DFT results

Q: What does Boltzmann equation in PET-MAD, on a structure that the potential relaxed and DFT didn't give for rock-salt CaO (Fm-3m) (temperature: 600)?
A: The mean phonon thermal conductivity κ$_{ph}$ at 600 K from the Peierls-Boltzmann equation with a learned interatomic potential is 11.66 W/m-K, the κ$_{ph}$ at 600 K along the most thermally conductive direction, from the BTE using a machine learning potential (MLP) is 11.66 W/m-K, the MLIP-BTE phonon thermal conductivity at 600 K, minimised over all directions is 11.66 W/m-K, the lattice thermal conductivity anisotropy ratio κ$_{max}$/κ$_{min}$ at 600 K (BTE, machine-learned potential) is 1.00, the MLIP-BTE average κ$_{lat}$ at 600 K with no isotope scattering is 11.83 W/m-K and the average phonon linewidth as a percentage of frequency at 600 K from a BTE calculation with a machine learning potential (MLP) is 4.75 %.